{"compound": "Ti2HfVO8", "space_group": "Pm", "method": "HSEsol", "remark": "doubtful: it includes the strain energy of another functional's geometry", "energy of mixing from TiVO4 and TiHfO4 in the Pmn21 structure [meV/atom]": 4.529}